DFT results

formula	symmetry	theory	remark	ΔE_mix vs. P4/mmm CaGa2Sn and P4/mmm CaGa2Ge [meV atom⁻¹]
Ca4Ga8SnGe3	I4/mmm	OFR2	doubtful: it includes the strain energy of another functional's geometry	1.555